DFT results

With rev-vdW-DF2, we obtain for AsSb (C2/m, monoclinic) a formation energy of 0.0 eV/atom.
Calculations on Y$_2$Ni$_4$InSi$_3$ (P$\bar{4}$m2, tetragonal) with PBEsol yield a volume of 15 Å³/atom.